We ran rev-vdW-DF2 on the cross-layer O_SeV_Se complex in suspended monolayer 2H-WSe$_2$ (remark: not checked against measurements) and found that its formation energy of the neutral defect relative to gas-phase O$_2$ and solid Se is 0.66 eV. We ran rev-vdW-DF2 on Sb on Mo's site in free-standing monolayer 2H-MoS2 (remark: not checked against measurements) and found that its formation energy when neutral (from solid Sb and bcc Mo) is 5.68 eV. When Ta_Pt defect in a free-standing 1T-PtSe$_2$ monolayer is calculated with HSE06 (remark: a hybrid suits the metal reservoir poorly; not checked against measurements), the formation energy when neutral (from bcc Ta and fcc Pt) is -0.34 eV. When Ti substituting for S in free-standing monolayer 2H-WS$_2$ is calculated with HSE06 (remark: a lower bound, as the guest's own compounds aren't counted; not checked against measurements), the E^f[D^0] at the W-rich limit, with hcp Ti as the Ti reservoir is 1.57 eV and the E^f[D^0] at the S-rich limit, with hcp Ti as the Ti reservoir is 2.94 eV. When substitutional defect N_Se in an unsupported InSe sheet one monolayer thick is calculated with HSE06 (remark: a lower bound, as the guest's own compounds aren't counted; not checked against measurements), the E$_f$ (q = 0, In-rich, μ_N from N$_2$ gas) is 2.00 eV and the E$_f$ (q = 0, Se-rich, μ_N from N$_2$ gas) is 3.29 eV. We ran rev-vdW-DF2 on V in place of Mo in free-standing 2H-MoSe$_2$ (monolayer) (remark: not checked against measurements) and found that its charge-neutral formation energy with respect to bcc vanadium and bcc molybdenum is 0.20 eV.